Computed values

Al2In3P4As (C2); PBEsol; lowest optical phonon frequency at Γ (imaginary shown as negative): 76.61 cm^-1
Sn3AgZr5 (P6_3/mcm), neutral vacant Sn site, vs. pure elements, 36 atoms/cell; PET-OMat-S (machine-learned potential); formation energy: 3.48 eV
ordered Ta0.5Nb0.5C (P4/nmm), (100) slab, 9.4-Å-thick slab; HSE06; calculated E_gap: 0.00 eV
Y2GeSb (Cmcm), (001) surface, 8.2 Å film; SG4; work function: 3.46 eV